DFT results

[LDA] orthorhombic titanium hafnium germanide TiHfGe2 (Cmmm), under 5 GPa pressure (remark: doubtful): mean Fermi velocity = 3.971 10⁵ m/s
[r²SCAN+rVV10] hexagonal tantalum tungsten nitride TaW2N3 (P-6m2): density of states within about 0.2 eV of the Fermi level = 0.401 states/eV per atom
[PBE] monoclinic Zn8S2Se3Te3 (Pm), -1.5% isotropic strain within the (001) plane: lattice constant a = 7.030 Å, lattice constant b = 4.062 Å, lattice constant c = 13.63 Å, density = 5.148 g/cm³, mean distance to the nearest neighbour = 2.457 Å, shortest distance from S to its first shell of neighbours = 2.354 Å
[GFN1-xTB (tight binding)] orthorhombic niobium tungsten molybdenum selenide NbWMo2Se8 (Imm2), -1.5% isotropic strain within the (010) plane: density of states within about 0.4 eV of the Fermi level = 0.329 states/eV per atom